DFT results

Task: estimate the rev-vdW-DF2 result for a lone B ad-atom directly on TiC(100), with no layer in between (remark: the same calculation in r2SCAN+rVV10 missed its lab check on barriers).
Answer: activation energy for adatom hopping along the easiest direction 1.432 eV

Q: What does r²SCAN+rVV10 give for the etch step *InF3 + *O + HF(g) + H2O(g) → *InF3-F + *O-H + H2O(g) (HF splitting its H-F bond over InF3 and O, with H2O as the proton's relay) on fluorinated bixbyite In2O3(111) at 10.1 F/nm² (at a site with one In that starts bonded to O at 2.09, O at 2.17, O at 2.29, F at 2.11, F at 2.16 and F at 2.24 Å, 1.78 nm² cell) (remark: the surface has many forms, and lower ones may exist)?
A: The transition-state shift in the cell's outward dipole moment, referenced to the surface before the step is 0.15 e Å.

Task: estimate the RPBE//rev-vdW-DF2 result for HCO* on CO-precovered Mo(110), 12.5 CO nm⁻² (supercell area of 1.12 nm²) (remark: the same calculation in rev-vdW-DF2 missed its lab check on clean surfaces).
Answer: energy of formation from CH4(g), H2O(g) and H2(g) 3.04 eV and ΔE_ads relative to the clean surface (positive = weaker adsorption) 2.09 eV

Q: What does rev-vdW-DF2 give for a 3-layer stack of α-In2Se3-type Ga2Se3 (fourfold side up) in AcBbA BaCcB CbAaC stacking (registry given bottom first, anions in caps) (remark: not checked against measurements; rough, as the gap is nearly or fully closed; sensitive to the choice of valence shells)?
A: The perpendicular separation of neighbouring atomic planes across the gap between layers 1 and 2 from the bottom is 3.196 Å and the perpendicular separation of neighbouring atomic planes across the gap between layers 2 and 3 from the bottom is 3.189 Å.

Task: estimate the HSE06 on r²SCAN geometries result for an O atom (bonded to 2 In and 1 Ga; 3.97 Å from the defect) at interstitial H (charge -1; as H on metal; nearest metals In at 1.8 Å, In at 1.9 Å, Ga at 2.6 Å, Ga at 3.0 Å and Ga at 3.1 Å) in amorphous In-Ga oxide (In:Ga = 1:2) (remark: such values missed their lab check; a learned potential made the glass; usually not the lowest form at this charge; includes a lasting rearrangement of the glass).
Answer: electric quadrupole coupling constant C_Q of the O-17 nucleus 3.45 MHz

Q: What does GGA-PBEsol give for the band of the symmetric Ta-Cl stretch of Cl bonded to Ir and Ta (one mode per cell) at the reacting site after the step TaCl5 → TaCl4* + Cl* on Ir(111) with no preadsorbed species (1.0 nm² surface cell) (remark: the product may have lower forms)?
A: The average length of the stretching bonds is 2.412 Å.

Task: estimate the HSE06//r²SCAN+rVV10 result for the removal of one surface atom as SiCl4(g) on HCl adsorbed on clean Si(100)-p(2×2) with tilted dimers, 5.1 molecules nm⁻² (1.18 nm² supercell) (remark: not checked against measurements; a rebuilt layer, which a real surface needn't reach; an upper bound).
Answer: E_rem, lowest value among the sites found, any ligands sourced from the surface 2.45 eV

Task: estimate the HSE result for the potassium interstitial in stibnite Sb2S3 (Pnma) (remark: this charge state isn't settled).
Answer: shortest K–S bond length, q = -1 2.85 Å

Q: What does ωB97X-D3(BJ) give for the gas-phase conversion of WCl4F2 to WCl3F3 via protonolysis by HF with release of HCl?
A: The ΔSr(T = 298 K, P = 1 bar) is 14.4 J/(mol K) and the zero-point energy difference (products minus reactants) is -3.8 kJ mol⁻¹.

Task: estimate the PBEsol ΔSCF on HSE06 geometries result for a Si atom (bonded to 4 O at 1.60 to 1.65 Å; 4.8 Å from the defect's centre; 3.0 Å into the amorphous SiO2 from the interface) at interstitial H (charge +1; 4.8 Å into the amorphous SiO2 from the interface) in a stack of SiO2/Si0.75Ge0.25(001) strained to Si (remark: atoms' shifts narrowly missed their lab check; one small model of the interface; the alloy is an ordered stand-in; the frozen core made Si's shifts 12% too large in test molecules; includes this model's interface dipole).
Answer: ΔEB(Si 2p) with respect to the mean EB inside the Si0.75Ge0.25 without the defect 4.19 eV, ΔE_init(Si 2p) relative to the mean binding energy inside defect-free Si0.75Ge0.25 2.04 eV and screening contribution to the Si 2p core-level shift, referenced to the average inside the Si0.75Ge0.25 without the defect 2.15 eV

Q: What does rev-vdW-DF2 give for a stack of α-In2Se3-type In2S3 (fourfold side down), α-In2Se3-type In2S3 (fourfold side up) and α-In2Se3-type In2S3 (fourfold side down) (bottom to top) in AbBcA BaCcB CaAbC stacking (registry given bottom first, anions in caps) (remark: not checked against measurements; this method probably binds layers somewhat too strongly)?
A: The interlayer adhesion energy per interface is 16.19 meV Å⁻².

Q: What does PBE0-D3(BJ)/SMD//B3LYP-D4 with no outer waters give for the conversion of [Ca(H2O)9]²⁺ to [CaBr(H2O)6]⁺ in water by uptake of one Br⁻ ion and loss of 3 H2O (remark: the same calculation in ωB97M-V/SMD missed its lab check; the method's mean absolute error on like measurements is 10.0 log units)?
A: The base-10 logarithm of the binding constant K at 25 °C is 7.6.

Task: estimate the transition-state theory on r²SCAN+rVV10 result for one He atom in Y2O3 in the amorphous state (remark: not checked against measurements; a learned potential made the glass; uncertain by an order of magnitude or more; a real film may be far more permeable; in some cells counted from a lower form of the glass).
Answer: log10 permeability in mol/(m s Pa) at 25 °C (dilute-gas limit, median of 5 cells) -38.2, log10 permeability in mol/(m s Pa) at 200 °C (dilute-gas limit, median of 5 cells) -29.1 and log10 permeability in mol/(m s Pa) at 400 °C (dilute-gas limit, median of 5 cells) -24.5

Q: What does GGA-PBEsol give for cation–anion codoped Pca2₁ Hf0.5Zr0.5O2 (Sc on 6.25% of cation sites, H on 3.12% of anion sites) (0 GPa, Hf15Zr15Sc2O62H2 quasirandom supercell, single configuration) (remark: not checked against measurements)?
A: The ε∞ (mean) is 5.33.

Task: estimate the HISS result for the hydrogen interstitial in zinc-blende GaP (net magnetization 0 μB (q = +1), 1 μB (q = 0), metastable geometry for q = 0) (remark: one charge is never the lowest (negative U); such barriers missed their lab check, and real ones can be far lower).
Answer: classical barrier to hole trapping by the defect in charge state 0, from configuration-coordinate curves 1.65 eV

Q: What does DD-RSH-CAM give for bromine substituting for fluorine in rutile MgF2 (remark: the carriers may be the host's own; a charge may not be stable; the host's gap may be too wide)?
A: The (2+/4+) CTL above the VBM is 3.73 eV and the (2+/4+) CTL below the CBM is 10.48 eV.

Task: estimate the r²SCAN on HSE06 geometries result for lanthanum substituting for zirconium neighboring chlorine substituting for oxygen in monoclinic ZrO2 (charge +1, spin 1/2, on the O site with 3 Zr at a mean 2.09 Å, about C1 symmetry, nucleus: Zr with 6 O at 2.03 to 2.32 Å and 1 Cl at 2.49 Å, 2.32 Å from the atom with the most spin) (remark: this charge is never the stable one; the isotropic part lacks core polarization; in a test radical the isotropic part was over 25% off the all-electron value).
Answer: ⁹¹Zr anisotropic hyperfine coupling constant b (A∥ = a + 2b) -0.39 MHz

Q: What does harmonic transition-state theory on optB88-vdW//rev-vdW-DF2 give for the reaction Ti(N(CH3)2)2Cl2* → Ti(N(CH3)2)2Cl* + Cl* on Al-terminated γ-TiAl(110) precovered with 6.6 H per nm² (1.37 nm² cell) (remark: the same calculation in rev-vdW-DF2 missed its lab check on clean surfaces' barriers; the layer rearranges into a lower form than its reference; counts from the reactant's rearranged layer; may be too fast, as any rise to the separated fragments isn't counted)?
A: The 200 °C forward rate constant, log10(k/s⁻¹) is 7.8, the 300 °C forward rate constant, log10(k/s⁻¹) is 8.8 and the 400 °C forward rate constant, log10(k/s⁻¹) is 9.5.

Q: What does r²SCAN-D4//ωB97X-D3(BJ) give for the encounter complex of the gas-phase protolysis SnCl2 + HN(CH3)2 → Sn(N(CH3)2)Cl + HCl (multiplicity: singlet) (remark: not checked against measurements)?
A: The enthalpy relative to the separated reactants at 298 K is -112.9 kJ mol⁻¹.

Q: What does DD-r²SCAN give for N on O's site next to a vacancy of Zn in wurtzite ZnO (P63mc) (net spin 0 μB at charge +3 and 1 μB at charge +2, in a metastable form at charge +2) (remark: it has rearranged away from the named sites; the same atoms are lower as another defect; one charge is never the lowest (negative U); such values missed their lab check)?
A: The relaxation energy in charge state +3, from the equilibrium geometry of charge state +2 is 1.45 eV, the S (q = +3, from the q = +2 geometry) is 50, the effective phonon energy at charge +3, +3/+2 configuration coordinate is 27 meV and the effective phonon energy at charge +2, +3/+2 configuration coordinate is 31 meV.

Task: estimate the r²SCAN result for an In atom (bonded to 5 O; to 4 O without the defect; 2.71 Å from the defect) at an O vacancy holding two H (charge +2; as one H on metal and a hydroxyl; the missing O was bonded to 2 In and 2 Ga; nearest metals Ga at 1.8 Å, In at 2.4 Å, Ga at 2.4 Å, In at 2.4 Å and Ga at 3.4 Å) in non-crystalline In-Ga oxide of metal composition In:Ga = 3:1 (remark: such values missed their lab check, which had only other elements; a learned potential made the glass).
Answer: ¹¹⁵In C_Q -381 MHz and quadrupolar asymmetry parameter ηQ 0.65

Task: estimate the r²SCAN+rVV10 result for a LaNiO3/t-BaTiO3 (P4mm)/LaNiO3 (001) junction with LaO-terminated electrodes at zero bias (short circuit) (thickness 17 cation planes, terminated by TiO2, LaNiO3 in the cubic perovskite structure strained to match the ferroelectric, abrupt junctions, single-domain state) (remark: this method missed its lab check; carriers spilled into the film in r2SCAN+rVV10, so barriers and fields reflect a pinned band edge, not the interface; electrons in the film probably pin an interface's barrier; includes any change in the interface's bonding).
Answer: electron barrier with polarization pointing away from the electrode minus that with it pointing toward the electrode 0.71 eV

Task: estimate the r²SCAN result for the hydrogen interstitial neighboring scandium substituting for aluminum in 2H-AlN (q = +1) (remark: such values missed their lab check).
Answer: N 1s initial-state CLS (binding-energy scale, perfect-crystal reference) of one atom at a distance of 0.5 Å from the defect centre 1.99 eV, N 1s initial-state CLS (binding-energy scale, perfect-crystal reference) of one atom at a distance of 2.9 Å from the defect centre 0.88 eV, initial-state N 1s core-level binding energy shift relative to the pristine crystal, averaged over 2 atoms at 3.0 Å from the defect center (lower value of 2 inequivalent site types at that distance) 0.33 eV, N 1s BE shift vs. defect-free bulk in the initial-state approximation (single atom 3.0 Å from the defect centre, higher-valued of 2 environments at this distance) 0.45 eV, N 1s core-electron binding energy shift ΔCEBE referenced to defect-free bulk (initial-state model, mean of 2 atoms at a distance of 3.1 Å from the defect centre) 0.64 eV and N 1s core-electron binding energy shift ΔCEBE referenced to defect-free bulk (initial-state model, mean of 2 atoms at a distance of 3.2 Å from the defect centre) 0.51 eV

Q: What does r²SCAN give for O at a vacancy trap on the Ni sublattice of NiSi2 (Fm-3m) (O coordinated by 2 Si)?
A: The lowest of the three local vibrational mode energies of O (host atoms fixed) is 23 meV, the intermediate ħω of the three localized O modes in a rigid host lattice is 64 meV and the vibrational quantum hν of O in a rigid host (stiffest of three modes) is 94 meV.

Task: estimate the LC-ωPBE-D3(BJ)/SMD//B3LYP-D4 result for wet-etch cleavage of the B–N linkage in B(NH2)(OH)–NHB(NH2)2 by HF in aqueous solution, a cluster model for boron nitride (3 extra explicit H2O, [etchant] = 1 M, associative pathway) (remark: this method missed its lab check; the change with temperature is unreliable; probably overstates the barrier, as another protonated group would leave first).
Answer: log10 of the reaction rate per bond in 1/s from the Eyring equation at 80 °C with 1 M etchant 5.9

Task: estimate the TASK on r²SCAN geometries result for MgZnO2(Pmc21):W_Mg 12.5%, 2.6×10²¹ cm⁻³ (atomically ordered alloy, neutral dopants on a regular lattice, r2SCAN cell of the dopant-free crystal, SOC off) (remark: not checked against measurements; the host is distorted throughout the cell; the conduction band edge is ill-defined).
Answer: minority-spin energy shift of the lowest split CBM component (doped minus undoped) -1.715 eV, spectral weight of the lowest level of the split conduction band edge (minority spin) 40 %, doping-induced shift of the second-lowest level of the split conduction band edge (minority spin) 0.895 eV and minority-spin spectral weight carried by the second-lowest level arising from the splitting of the conduction band minimum (CBM) 49 %

Q: What does HSE06 on r²SCAN+rVV10 geometries give for polar orthorhombic (Pca21) HfO2 with Mg on 3.12% of the cation sites and W on 3.12% of the cation sites (no applied stress, Hf30MgWO64 quasirandom supercell (one configuration), homogeneous reversal via polar-spacer layer interchange) (remark: not checked against measurements; may be too low, as this method's own top may lie elsewhere)?
A: The ferroelectric switching barrier is 26.5 meV per formula unit.

Task: estimate the ωB97M-V/C-PCM//B3LYP-D4 result for the splitting of the Si–Cl bond in Si(SiH3)3–Cl (a cluster mimicking Si after halogen-based etching) by molecular water under aqueous conditions (1 extra explicit H2O, pure water, direct path, no adduct) (remark: this method missed its lab check; no saddle was found, so a constrained structure stands in for it).
Answer: Gibbs energy at 25 °C of the activated complex (forming Si···O, breaking Si···Cl, transfer of H) minus that of the isolated reactants 82.7 kJ mol⁻¹

Q: What does B3LYP-D4/C-PCM give for the second transition state in the aqueous cleavage of the Si-O bond of Si(CH3)(OH)2-OSi(OH)3 (a cluster model of a low-k organosilicate) by OH⁻ with N(CH3)4⁺ (3 further explicit waters, etchant at 1 mol/L, its parts already together, associative path; at this point: Si-O breaks)?
A: The distance between the central Si and the leaving O is 2.317 Å and the magnitude of the imaginary vibrational frequency is 156 cm^-1.

Task: estimate the r²SCAN result for an O atom (bonded to 1 Ga and 3 Zn; 3.95 Å from the defect) at interstitial H (charge +1; as a hydroxyl; nearest metals Zn at 2.3 Å, Zn at 2.4 Å, Ga at 2.6 Å, Zn at 2.7 Å and Zn at 3.1 Å) in non-crystalline Ga-Zn oxide of metal composition Ga:Zn = 1:2 (remark: not checked against measurements; a learned potential made the glass; includes a lasting rearrangement of the glass; without the cell's charged background, about 0.2 eV higher per unit of positive charge; with the core hole its sign may differ).
Answer: initial-state O 1s core-level binding energy shift relative to the O average in the defect-free film 0.11 eV and initial-state ΔBE(O 1s) vs. the same atom without the defect 0.14 eV

Q: What does HSE06 ΔSCF on r²SCAN+rVV10 geometries give for a Cl atom (in C3H7Cl2Si; bonded to Si) of reacted Si(nPr)Cl3 (split into C3H7Cl2Si (on Cu and O) and Cl (on Cu)) on clean Cu2O(111) (0.81 nm⁻² coverage) (remark: not checked against measurements; another termination may be more stable; the surface is metastable, as it has a lower form; includes a rearrangement of the slab; other products may be lower)?
A: The Cl 2p3/2 core-level shift with respect to Cl bonded to Si in free Si(nPr)Cl3 is -0.81 eV.

Task: estimate the r²SCAN result for an O atom (bonded to 3 Ga; 3.01 Å from the defect) at an O vacancy (charge +2; the missing O was bonded to 3 Ga; nearest metals Ga at 1.8 Å, Ga at 2.4 Å, Ga at 2.6 Å, Ga at 2.9 Å and Ga at 3.3 Å) in amorphous Ga-Zn oxide (Ga:Zn = 5:1) (remark: such values missed their lab check; a learned potential made the glass; includes a lasting rearrangement of the glass).
Answer: electric quadrupole coupling constant C_Q of the O-17 nucleus 6.95 MHz and quadrupolar asymmetry parameter ηQ 0.34